{"compound": "CH3CH2CH2C adsorbate on a Sc/Si-terminated ScSi(010) slab (bulk axes c < a < b)", "method": "RPBE//rev-vdW-DF2", "remark": "the same calculation in rev-vdW-DF2 missed its lab check; the program warned about an electronic state", "formation energy (against CH4(g) and H2(g)) [eV]": 4.36}
{"compound": "interstitial O in amorphous In-Ga-Zn oxide (In:Ga:Zn = 1:4:1)", "system": "at a site where it rests at charge 0 as a peroxide ion, with O bonded to Zn at 1.96 Å, Ga at 2.08 Å, and O bonded to Ga at 1.88 Å, Zn at 2.08 Å, Fermi level at the conduction band minimum, against ½O2", "method": "DD-PBE0", "remark": "a learned potential made the glass; not checked against measurements, and a related check on crystals missed; one site in one model", "formation energy (charge 0) [eV]": 0.69, "formation energy (charge -2) [eV]": -1.90}
{"compound": "CH3CH2CH2 adsorbed on Si-terminated NbSi2(10-12)", "method": "optB88-vdW//rev-vdW-DF2", "remark": "the same calculation in rev-vdW-DF2 missed its lab check", "formation energy (against CH4(g) and H2(g)) [eV]": 1.07}
{"compound": "SiN(C(CH3)(NCH3))(CH3) adsorbed on the Si-terminated (111) surface of NiSi2", "method": "r²SCAN+rVV10//rev-vdW-DF2", "remark": "the same calculation in rev-vdW-DF2 missed its lab check", "formation energy (against CH4(g), NH3(g), SiH4(g) and H2(g)) [eV]": 3.72}